HSE06 hybrid DFT predicts that Ir on Si's site in alpha-quartz SiO2 (space group P3221) (charge 0, spin 3/2, about C1 symmetry, nucleus: Si with 4 O at 1.61 to 1.62 Å, 3.18 Å from the atom with the most spin) (remark: the isotropic part lacks core polarization) has a ²⁹Si HFC Axx (principal value of smallest magnitude) of -1.87 MHz, a ²⁹Si principal hyperfine coupling constant (intermediate in magnitude) of -2.26 MHz and a largest-magnitude principal value of the ²⁹Si hyperfine tensor of -4.37 MHz.
r2SCAN+rVV10 predicts that fluorinated m-HfO₂(1̄11) (18.3 F/nm²) with adsorbed CF₂ (adsorbed as the whole molecule, 0.76 per square nanometre) (remark: not checked against measurements; the surface is metastable, as it has a lower form) has a binding energy to the surface (negative if bound) of -1.03 eV.
binary-encounter-Bethe (BEB) theory on Hartree-Fock orbitals with an ωB97M-V threshold gives gaseous YS (name: yttrium monosulfide) (remark: not checked against measurements; Hartree-Fock's electronic state may differ from DFT's) a Maxwellian electron-impact ionization rate coefficient at Te = 2 eV of 2.5e-15 m³/s, a Maxwellian electron-impact ionization rate coefficient at Te = 3 eV of 1.1e-14 m³/s, a Maxwellian electron-impact ionization rate coefficient at Te = 5 eV of 4.2e-14 m³/s and a Maxwellian electron-impact ionization rate coefficient at Te = 10 eV of 1.3e-13 m³/s.
optB88-vdW//rev-vdW-DF2 predicts that the reaction Ru(PhEt)(chd)* → Ru(chd)* + PhEt* on Ru(0001) precovered with 5.0 O per nm² (1.59 nm² cell, PhEt: ethylbenzene, chd: 1,3-cyclohexadiene) (remark: the same calculation in rev-vdW-DF2 missed its lab check on clean surfaces' barriers; DFT didn't follow the whole path; the saddle is mainly another motion than the bond's breaking) has an Ea from the adsorbed reactant of 1.07 eV.
r2SCAN meta-GGA gives an O atom (bonded to 1 In and 2 Ga; 3.12 Å from the defect) at interstitial H (charge -1; as H on metal; nearest metals In at 1.9 Å, In at 2.0 Å, Zn at 2.8 Å, In at 2.9 Å and Ga at 3.2 Å) in amorphous phase of In-Ga-Zn-O with 1:4:1 cation stoichiometry (remark: such values missed their lab check; a learned potential made the glass; usually not the lowest form at this charge) a ¹⁷O C_Q of 4.42 MHz and a ηQ of 0.86.
r2SCAN+rVV10 gives the band of the N-H stretch of weakly hydrogen-bonded NH bonded to two Si (9 modes per cell) on NH₂/NH-terminated β-Si₃N₄(0001) (6.0 NH₂ nm⁻², 6.0 NH nm⁻²) (1.5 nm² per periodic cell) (remark: such values missed their lab check in r2SCAN+rVV10) a mean harmonic wavenumber weighted by IR intensity of 3394 cm^-1 and a harmonic frequency with H replaced by D of 2479 cm^-1.
HSE06 hybrid DFT predicts that oxygen vacancy occupied by one hydrogen atom in low-density amorphous InGaZnO₄ (ρ = 5.24 g/cm³) (mean over 4 sites with 1 In + 1 Ga + 1 Zn around the site, Fermi level at the conduction band minimum, against ½O2 and ½H2) (remark: a learned potential made the glass; not checked against measurements) has a defect formation energy E^f[X^q] for q = +1 of 3.37 eV.
r2SCAN meta-GGA gives migration of the O interstitial in intermetallic ScAl (space group Pm3̄m) (remark: not checked against measurements) a migration energy for three-dimensional diffusion excluding zero-point energy of 2.31 eV and a zero-point-corrected energy barrier to three-dimensional migration of 2.30 eV.
RPBE//rev-vdW-DF2 gives the reaction CH2CHCH* → CH2CHC* + H* on Si-terminated PtSi(011) (axes b < a < c) (remark: not checked against measurements) a ΔE of reaction with adsorbates at infinite separation of 1.17 eV.
PBEsol on r2SCAN geometries predicts that slip by 1/3[1̄21̄0] on the (101̄0) plane in Os (space group P6₃/mmc) (2% biaxial tensile strain in the plane) (remark: not checked against measurements) has a γ_usf with in-plane atomic positions held fixed and relaxation along the plane normal of 1740 mJ/m².
transition-state theory on r2SCAN+rVV10 gives the reaction C2H5O* + H2 → EtOH + H* at a full inhibitor layer of ethanol (bound by EtOH + OH* → C2H5O* + H2O; 4.1 per nm²) on amorphous TiO₂ surface bearing 4.1 OH groups per nm² (lateral cell area 1.46 nm², under 10 Pa of gas) (remark: this method missed its lab check on layers' densities and losses; one patch of a glass that a learned potential made) an Arrhenius activation energy at 250 °C, relative to the adsorbed state of 1.32 eV, a log10 of the first-order pre-exponential factor for reaction of the adsorbed species in s⁻¹ at 250 °C of 10.0, a log10 of the surface reaction rate constant relative to the adsorbed state, k in s⁻¹, T = 250 °C of -2.7, a lg(k_rev/s⁻¹), T = 250 °C of 12.0 and a log10 of the reactive uptake coefficient at 250 °C of -15.5.
DFT (PBEsol) gives a Ru interstitial defect in cubic BN (at the global minimum of its migration energy profile) (remark: a rival form or path lies close; not checked against measurements) a P_min (q = +1, EF at VBM), lowest principal value of the elastic dipole tensor Pij (P > 0 for expansion) of 37.5 eV, an intermediate principal value of the elastic dipole tensor (positive = expansive) for charge state +1, Fermi level at the VBM of 54.6 eV and a largest principal value of the elastic dipole tensor in charge state +1 with the Fermi level at the VBM (positive for lattice expansion) of 77.9 eV.
PBEsol (partly with r2SCAN force constants) + T-matrix and Boltzmann transport predicts that a B interstitial defect in diamond cubic Si (space group Fd3̄m) (defect charge +1, carrier-phonon scattering not included) (remark: the same calculation in r2SCAN missed its lab check on dopants that give free carriers; from a small supercell, whose images affect the defect strongly) has a phononic thermal conductivity at 300 K with 1 × 10¹⁷ defects per cubic centimeter of 131 W m⁻¹ K⁻¹, a κL at 300 K with 1 × 10¹⁸ defects/cm³ of 130 W m⁻¹ K⁻¹, a κ_lat(300 K) at a defect concentration of 1×10¹⁹ cm⁻³ of 124 W m⁻¹ K⁻¹, a lattice thermal conductivity κL (300 K, 1e20 defects/cm³) of 94.8 W m⁻¹ K⁻¹ and a lattice thermal conductivity κL (300 K, 1e21 defects/cm³) of 54.5 W m⁻¹ K⁻¹.
HSE06 hybrid DFT predicts that interstitial hydrogen in amorphous indium gallium zinc oxide (In:Ga:Zn = 4:1:1) (N = 174 atoms, sample 5, EF − E_CBM = 0, with respect to ½H₂) (remark: a learned potential made the glass; the activation energy is too high, to judge by measurements) has an E_f + Em (lowest formation energy, long-range migration barrier), q = +1 of -0.03 eV.
one-shot HSE06 on r2SCAN+rVV10 orbitals and geometries gives an unsupported (001) nanosheet comprising 2 cationic layers of m-Hf₀.₅Zr₀.₅O₂ (P21/c) (Hf/Zr/Hf/Zr plane sequence, 2 O replaced per side per 27 Å² cell, with 2 F for every O removed) (remark: not checked against measurements; the k-mesh can miss a band edge) an ionization energy of the surface with the higher vacuum level of 10.80 eV, a lower of the two faces' vacuum levels minus the valence band edge energy of 10.69 eV, a χ (face with higher E_vac) of 4.30 eV, an E_vac − E_CBM on the side where the vacuum level is lower of 4.19 eV and a theoretical bandgap (counting any surface states) of 6.50 eV.
HSE06 on r2SCAN geometries gives an In atom (bonded to 6 O; 3.77 Å from the defect) at an O vacancy (charge 0; the missing O was bonded to 1 In and 3 Zn; nearest metals Zn at 1.7 Å, In at 1.9 Å, Zn at 2.1 Å, Zn at 2.4 Å and Zn at 3.2 Å) in indium zinc oxide (amorphous, 1 In per 3 Zn) (remark: such values missed their lab check, which had only other elements; a learned potential made the glass; it may ionize in a larger cell) an indium-115 quadrupolar coupling C_Q of -124 MHz.
r2SCAN-D4//PBE0-D3(BJ) predicts that the gas-phase reaction BBr3(NHMe2) → BBr3 + HNMe2 (remark: this method missed its lab check) has a bond dissociation enthalpy, ΔH_298 of 134.5 kJ mol⁻¹.
DFT (PBEsol) predicts that TiO₂:Ge (rutile, 1 Ge_Ti in 8 f.u.) ((110) film clamped to the lattice of SnO2, space group P1, the ideal rutile cell's axes a ≤ b, single domain at 0 K and fixed strain) (remark: the same calculation in r2SCAN+rVV10 missed its lab check; for one orientation of the dopants; the cell is polar, so this may be a frozen ferroelectric's response; undoped rutile TiO2 comes out much too soft) has a smallest principal component of the static permittivity tensor of 55.0, a median eigenvalue of the static permittivity tensor εs of 68.2 and a highest principal value of the static permittivity tensor of 149.
r2SCAN meta-GGA gives a Zn atom (bonded to 4 O; 3.77 Å from the defect) at an O vacancy holding one H (charge -1; as H on metal; the missing O was bonded to 1 In, 2 Ga and 1 Zn; nearest metals Ga at 1.7 Å, Ga at 1.7 Å, Zn at 1.9 Å, In at 2.6 Å and Ga at 3.2 Å) in amorphous phase of In-Ga-Zn-O with 1:3:6 cation stoichiometry (remark: such values missed their lab check; a learned potential made the glass; metals trap two of the electrons, and in HSE06 such forms are almost never as stable as charge +1) a ⁶⁷Zn quadrupole coupling constant (C_Q) of 19.8 MHz and a ηQ of 0.86.
ωB97X-D3(BJ) gives gaseous PH2Me⁺ (doublet, cation of: methylphosphine) a stockholder (Hirshfeld) charge on P of 0.55 e, a Hirshfeld net atomic charge of each hydrogen atom bonded only to the central phosphorus atom of 0.10 e, a sum of Hirshfeld atomic charges over the CH3 ligand of 0.25 e, a Hirshfeld spin population on the P atom of 0.81, a Hirshfeld Nα − Nβ for each terminal H on the central P of 0.04 and a net Hirshfeld spin population (α − β) on Me of 0.11.
PW6B95-D3(BJ)//ωB97X-D3(BJ) gives the reactant complex of the gas-phase reaction HfCpCl3 + HOSiH2OSiH2OH → Hf(OSiH2OSiH2OH)CpCl2 + HCl (singlet; path: proton relay through the neighboring OH; second reactant: a molecular model of a pair of neighbouring silanols; surface modeled: silica) (remark: not checked against measurements) an enthalpy minus the summed enthalpies of the isolated reactants, all at 298 K of -98.2 kJ mol⁻¹.
PBEsol (partly with r2SCAN force constants) + T-matrix and Boltzmann transport gives Bi substituting for Si in 3C-SiC (charge state +1, free-carrier scattering neglected, defect concentration 1 × 10²⁰ cm⁻³, T = 300 K, RTA) (remark: the same calculation in r2SCAN missed its lab check on dopants that give free carriers; the defect's scattering is probably a little low; from a small supercell, whose images affect the defect strongly) a phonon frequency at 50% thermal conductivity accumulation of 6.9 THz and a cutoff phonon mean free path for 50% accumulation of κ_lat of 70 nm.
DFT-LDA predicts that polar orthorhombic (Pca21) HfO₂ with 50% Zr on the cation sites, the dopants filling adjacent cation planes in turn, normal to the a axis (no applied stress, Hf₁₆Zr₁₆O₆₄ supercell, polarization reversed uniformly by way of the tetragonal phase) (remark: the same calculation in r2SCAN+rVV10 missed its lab check; real films switch at far lower fields) has an Ec (intrinsic, max. path slope, forward) of 14.7 MV/cm and an intrinsic Ec from the steepest slope of the path (backward) of 14.7 MV/cm.
optB88-vdW//rev-vdW-DF2 predicts that the reaction NiCp(NO)* → Ni(Cp)* + NO* on Ni/Si-terminated NiSi(010) (axes b < a < c) (remark: the same calculation in rev-vdW-DF2 missed its lab check) has an Ea from the adsorbed reactant of 0.28 eV and an energy of the activated complex relative to the reactant in the gas phase of -2.65 eV.
ωB97M-V//ωB97X-D3(BJ) gives the gas-phase ion-pair formation e⁻ + Ir(EtCp)(C2H4)2 → Ir(C2H4)2⁺ + EtCp⁻ + e⁻ (remark: not checked against measurements; a ground state's spin is unsure) a thermodynamic threshold (T = 0 K) of 9.71 eV.
LC-ωPBE + transition-state theory with a kT/h prefactor gives a near-interface Si DB (back bonds to 2 Si + 1 O) in HfO₂/SiO₂/Si(001) model 2 (0.5 Å into the Si from interface 4, the lower (001) face of Si against SiO2, total charge 0, reaction: Si• + H2 → Si-H + H) (remark: one path at one site in one model; the released atom ends up bonded, not free; the same calculation in HSE06 missed its lab check) a log10 of the zero-point-energy-corrected forward reaction frequency in Hz (s⁻¹) at 125 °C of -1.0, a log10 of the zero-point-energy-corrected forward reaction frequency in Hz (s⁻¹) at 400 °C of 4.9, a log10(k_rev/s⁻¹) with zero-point energy correction at 125 °C of -3.7 and a log10(k_rev/s⁻¹) with zero-point energy correction at 400 °C of 3.3.
DFT (PBEsol) gives Al-doped rutile TiO₂ with 2 Al replacing Ti and 1 O vacancy per 16 formula units (lowest arrangement found, (110) film at -2% biaxial strain, space group Fmm2, the ideal rutile cell's axes a ≤ b, single domain at 0 K and fixed strain) (remark: the same calculation in r2SCAN+rVV10 missed its lab check; the rutile cell can't hold a distortion that may lower it; for one orientation of the dopants; undoped rutile TiO2 comes out much too soft) a smallest principal component of the static permittivity tensor of 36.3, a median eigenvalue of the static permittivity tensor εs of 36.4 and a highest principal value of the static permittivity tensor of 131.
HISS gives a Ga dangling bond (backed by three N) with added F near the interface of SiO2 on the polar faces of GaN (in the GaN, 0.6 Å away from interface 1 with SiO₂, gallium face (0001)) (remark: one site in one model; the site was built around H, so may be tight; a lower structure may be missing; not checked against measurements) a binding energy Eb referenced to an isolated F atom, positive for a bound state, with the defect charge unchanged at 0 of 5.47 eV, a binding energy relative to an isolated F atom (positive if bound) with the Fermi level at the valence band maximum of GaN of 2.06 eV, a fluorine binding energy referenced to the isolated atom (Fermi energy at the center of the GaN bandgap, positive if favorable) of 4.09 eV and a F binding energy relative to the gas-phase atom (positive when bound, electron chemical potential at the GaN CBM) of 5.47 eV.
binary-encounter-Bethe (BEB) theory on Hartree-Fock orbitals with an ωB97M-V threshold gives gaseous OCH3 (name: methoxy radical) a maximum total ionisation cross section by electron impact of 4.13 Å².
DFT (PBEsol) predicts that W substituting for Al at the Σ3 (111)[11̄0] symmetric tilt grain boundary in IrAl with the CsCl structure (Γ = 1/0.62 atoms/nm²) (remark: not checked against measurements; the fracture surfaces are metastable) has a change in ideal work of separation per segregant atom, Rice-Wang thermodynamic model, segregant at its most favourable site on either fracture surface (negative if embrittling) of 0.30 eV.
CCSD(T)//ωB97X-D3(BJ) gives H atom loss from gaseous H₃PO₄ to form HOPO₂OH (parent molecule: phosphoric acid) (remark: not checked against measurements) a 0 K bond dissociation energy of 4.91 eV.
PBE0-D3(BJ) gives the gas-phase reaction [MgPh2]2 → 2 MgPh2 (remark: not checked against measurements) a 298 K dissociation enthalpy of 149.9 kJ mol⁻¹ and an entropy of reaction at 298 K and 1 bar of 188 J/(mol K).